Simulation summary

Formula  System  Theory  Remark  Result
reaction Pt(Cp)* + O* → Pt(cyclo[CCHCHCHCH])* + OH* on Pt(111)  -  rev-vdW-DF2  this method missed its lab check  energy barrier measured from the isolated adsorbed reactants 1.14 eV
the reaction Ni(tmeda)Cl2* + H* → Ni(tmeda)Cl* + HCl* on Al-terminated Ni2Al3(10-11)  tmeda: tetramethylethylenediamine  RPBE//rev-vdW-DF2  the path may rise further; only an estimate, as no saddle converged  energy barrier measured from the isolated adsorbed reactants 2.60 eV
reaction Ti(CH3CH(CH3)O)4* + H* → Ti(CH3CH(CH3)O)3* + CH3CH(CH3)OH* on Si/Ti-terminated C54-TiSi2(131) (axes a < b < c)  -  RPBE//rev-vdW-DF2  the saddle is only one stage's, and another may be higher; DFT didn't follow the whole path  energy barrier measured from the isolated adsorbed reactants 1.45 eV
reaction Rh(EtCp)(chd)* + O* → Rh(cyclo[C(CHCH3)CHCHCHCH])(chd)* + OH* on Rh(111) precovered with 7.6 O per nm²  1.57 nm² cell, chd: 1,3-cyclohexadiene  rev-vdW-DF2  this method missed its lab check on clean surfaces' barriers; the layer rearranges into a lower form than its reference; includes a transfer of charge that depends on the cell, and is probably overstated; the layer has a lower arrangement that the search missed; the search may have missed a lower arrangement of the layer  energy barrier measured from the isolated adsorbed reactants 0.91 eV
elementary step Si3H8(ads) + F(ads) → SiH3SiH2SiH2(ads) + HF(ads) on Si-terminated ZrSi2(021) with axes c < a < b  -  optB88-vdW//rev-vdW-DF2  the same calculation in rev-vdW-DF2 missed its lab check; an adsorbed state has a lower form, perhaps behind a barrier; a pose with a barely broken bond is lower; the path may rise further; a lower path, on which other bonds change too, may exist; only an estimate, as no saddle converged  energy barrier measured from the isolated adsorbed reactants 0.88 eV
reaction NiCp(NO)* + H* → Ni(NO)* + CpH* on Al-terminated NiAl(100)  -  rev-vdW-DF2  this method missed its lab check; an adsorbate's ring lies on the surface, and has nearly left its metal; only an estimate, as no saddle converged  energy barrier measured from the isolated adsorbed reactants 1.97 eV
surface step MoF6* + Si* → MoF5* + SiF* on an Mo(321) slab carrying 5.4 preadsorbed Si atoms per nm²  periodic surface cell of 1.11 square nanometres  optB88-vdW//rev-vdW-DF2  the same calculation in rev-vdW-DF2 missed its lab check on clean surfaces' barriers; the barrier may be too low, as DFT didn't follow the whole path; DFT didn't follow the whole path  energy barrier measured from the isolated adsorbed reactants 0.53 eV
reaction NH* + O* → OH* + N* on Al/Cu-terminated θ-CuAl2(101)  -  r2SCAN+rVV10//rev-vdW-DF2  the same calculation in rev-vdW-DF2 missed its lab check  energy barrier measured from the isolated adsorbed reactants 1.45 eV
reaction TiBr4* + Al* → TiBr3* + AlBr* on Al-terminated γ-TiAl(110) precovered with 17.5 Al per nm²  periodic surface cell of 1.37 square nanometres  rev-vdW-DF2  this method missed its lab check on clean surfaces' barriers  energy barrier measured from the isolated adsorbed reactants 0.40 eV; TS energy shift, covered minus clean surface, gas-referenced 0.88 eV
the reaction SiF* + H* → HF* + Si* on Ir(100)  -  r2SCAN+rVV10//rev-vdW-DF2  the same calculation in rev-vdW-DF2 missed its lab check  energy barrier measured from the isolated adsorbed reactants 2.51 eV
surface reaction ZrF4* + AlI2* → AlFI2* + ZrF3* on Al-terminated D0_23-ZrAl3(110)  -  rev-vdW-DF2  this method missed its lab check  energy barrier measured from the isolated adsorbed reactants 0.84 eV
reaction Ru(CH2CHCHCH2)(PhEt)* + O* → Ru(cyclo[C(CH2CH2)CHCHCHCHCH])(CH2CHCHCH2)* + OH* on Ru(10-15) precovered with 5.9 O per nm²  1.69 nm² cell, PhEt: ethylbenzene  r2SCAN+rVV10//rev-vdW-DF2  the same calculation in rev-vdW-DF2 missed its lab check on clean surfaces' barriers; the layer rearranges into a higher form than its reference, and a lower one may exist; the search may have missed a lower arrangement of the layer; further bonds break past the saddle  energy barrier measured from the isolated adsorbed reactants 1.43 eV
reaction Co(iPr-amd)2* + O* → Co(iPr-amd)* + CH3CH(CH3)NC(CH3)(O)NCH(CH3)CH3* on Co(0001)  iPr-amd: N,N'-diisopropylacetamidinate  r2SCAN+rVV10//rev-vdW-DF2  the same calculation in rev-vdW-DF2 missed its lab check; its magnetic state may differ from rev-vdW-DF2's; close to its periodic image, so may depend on the cell's size; the barrier may be too low, as DFT didn't follow the whole path; the barrier may be far too high, as the path may not begin at the reactant's lowest pose; only an estimate, as no saddle converged  energy barrier measured from the isolated adsorbed reactants 2.51 eV
reaction RhF6* + H* → RhF5* + HF* on Si-terminated MnP-type RhSi(011) (axes b < a < c) precovered with 12.6 H per nm²  periodic surface cell of 1.58 square nanometres  optB88-vdW//rev-vdW-DF2  the same calculation in rev-vdW-DF2 missed its lab check on clean surfaces' barriers; it may split as it lands; the layer rearranges into a higher form than its reference, and a lower one may exist; only an estimate, as no saddle converged  energy barrier measured from the isolated adsorbed reactants 1.39 eV
reaction of adsorbed Al(N(CH3)2) with adsorbed H to form adsorbed Al and adsorbed HN(CH3)2 on the Al/Ru-terminated RuAl(110) surface  -  rev-vdW-DF2  this method missed its lab check; the saddle is only one stage's, and another may be higher; DFT didn't follow the whole path  energy barrier measured from the isolated adsorbed reactants 1.27 eV
reaction Mo((CH3)3CN)2(N(CH3)2)2* + H* → Mo((CH3)3CN)2(N(CH3)2)* + HN(CH3)2* on Si-terminated Mo3Si(110)  -  RPBE//rev-vdW-DF2  a lower path, on which other bonds change too, may exist  energy barrier measured from the isolated adsorbed reactants 0.80 eV
reaction H2O* + Cl* → HCl* + OH* on the Si/Ti-terminated Ti5Si3(0001) surface  -  optB88-vdW//rev-vdW-DF2  the same calculation in rev-vdW-DF2 missed its lab check; the program warned about an electronic state  energy barrier measured from the isolated adsorbed reactants 1.25 eV
reaction TaI5* + Si* → TaI4* + SiI* on Si-terminated TaSi2(10-12) precovered with 11.8 Si per nm²  periodic surface cell of 1.53 square nanometres  rev-vdW-DF2  this method missed its lab check on clean surfaces' barriers; an adsorbed state may be short-lived; the surface itself rearranges; the barrier may be too high, as the path starts above the reactants' lowest state  energy barrier measured from the isolated adsorbed reactants 0.87 eV
the reaction SiH4* + Br* → SiH3* + HBr* on Si-terminated tetragonal MoSi2(112) precovered with 6.5 Br per nm²  1.24 nm² cell  optB88-vdW//rev-vdW-DF2  the same calculation in rev-vdW-DF2 missed its lab check on clean surfaces' barriers; the surface itself rearranges; the layer has a lower arrangement that the search missed; the layer rearranges into a higher form than its reference, and a lower one may exist  energy barrier measured from the isolated adsorbed reactants 2.26 eV
reaction Co(Me-amd)2* + H* → Co(Me-amd)* + HMe-amd* on Co/Si-terminated CoSi2(110)  HMe-amd: N,N'-dimethylacetamidine, Me-amd: N,N'-dimethylacetamidinate  r2SCAN+rVV10//rev-vdW-DF2  the same calculation in rev-vdW-DF2 missed its lab check; the saddle is only one stage's, and another may be higher; DFT didn't follow the whole path  energy barrier measured from the isolated adsorbed reactants 1.28 eV
elementary step CNC(CH3)NC* + O* → CNC(CH2)NC* + OH* on Ni(111)  -  r2SCAN+rVV10//rev-vdW-DF2  the same calculation in rev-vdW-DF2 missed its lab check  energy barrier measured from the isolated adsorbed reactants 1.25 eV
NbBr5* + H* → NbBr4* + HBr* step on Si-terminated NbSi2(10-12) bearing a H precoverage of 9.8 atoms per nm²  periodic surface cell of 1.53 square nanometres  rev-vdW-DF2  this method missed its lab check on clean surfaces' barriers; the surface itself rearranges; the layer rearranges into a higher form than its reference, and a lower one may exist; it may split as it lands; the barrier may be too high, as the path starts above the reactants' lowest state; the saddle has no imaginary mode on a rigid slab  energy barrier measured from the isolated adsorbed reactants 1.79 eV
reaction Hf(NH2)I3* + H* → Hf(NH2)I2* + HI* on the Hf/N-terminated HfN(100) surface  -  RPBE//rev-vdW-DF2  freeing the products takes more than this barrier; a reactant or product has no intact minimum  energy barrier measured from the isolated adsorbed reactants 2.76 eV
the reaction Sc(Me-amd)Cp2* + H* → ScCp2* + HMe-amd* on Al/Sc-terminated Al3Sc(111) precovered with 6.9 H per nm²  2.03 nm² cell, HMe-amd: N,N'-dimethylacetamidine, Me-amd: N,N'-dimethylacetamidinate  r2SCAN+rVV10//rev-vdW-DF2  the same calculation in rev-vdW-DF2 missed its lab check on clean surfaces' barriers; the layer rearranges into a higher form than its reference, and a lower one may exist; the search may have missed a lower arrangement of the layer; only an estimate, as no saddle converged  energy barrier measured from the isolated adsorbed reactants 2.50 eV
the reaction TiBr4* + SiCl3* → TiBr3* + SiBrCl3* on Si-terminated TiSi(210) (axes b < c < a)  -  r2SCAN+rVV10//rev-vdW-DF2  the same calculation in rev-vdW-DF2 missed its lab check; only an estimate, as no saddle converged; the top lies below the separated reactants or products  energy barrier measured from the isolated adsorbed reactants 1.26 eV